Formula & Space group & Functional & Remark & Alloy formation enthalpy from the Pm-3m parent compounds PdCu and ZnCu [meV per atom] \\
\hline
Cu2PdZn & P4/mmm & PET-OMat-S (machine-learned potential) & doubtful: the cell and its end members may not have kept one structure & -150.8 \\